Crystal, Functional, Formation energy per atom [eV atom⁻¹]
laitakarite (Bi4Se3), DFT-LDA, -0.23